First-principles data

Task: estimate the GGA-PBE result for Ge2HfN4 (P21/m) (remark: doubtful).
Answer: E_f -0.43 eV/atom

Task: estimate the GGA-PBEsol result for Cs2Cu2TiSe4 (P42/mcm) (-2% biaxial strain in the (001) plane).
Answer: E_strain 4.694 meV/atom and mean in-plane stress σ_∥ (positive = tensile) -1.358 GPa